First-principles data

crystal, symmetry, theory, result
orthorhombic Y7Cu2Te2, Imm2, DFT-r2SCAN, mean Y Bader volume 21.4 Å3; mean Cu Bader volume 34.9 Å3; mean Te Bader volume 40.3 Å3
orthorhombic YScS2Br2, Pmm2, r²SCAN+rVV10, electron m* (∥ a) 1.3 mₑ; electron mass parallel to the b-axis 1.4 mₑ; electron effective mass along c 3.4 mₑ